When VO(OH)2 (space group Amm2) is calculated with r2SCAN+rVV10, the net magnetization is 0.0 μB/atom.

When LaTh2 (space group P4/nmm) is calculated with PBEsol, the net magnetization is 0.0 μB/atom.

We ran PBEsol on LiMgPt2 (space group Fm-3m) and found that its net magnetization is 0.0 μB/atom.

When CdHTeF (space group P6cc) is calculated with r2SCAN, the net magnetization is 0.0 μB/atom.

We ran r2SCAN on SbOCl (space group P21/c) and found that its net magnetization is 0.0 μB/atom.

We ran r2SCAN+rVV10 on tetragonal TlS (space group I4/mcm) and found that its net magnetization is 0.0 μB/atom.

We ran r2SCAN on Cs3Na2TaO5 (space group C2/c) and found that its net magnetization is 0.0 μB/atom.

When LaTiO2N (space group Ima2) is calculated with HSE06, the net magnetization is 0.0 μB/atom.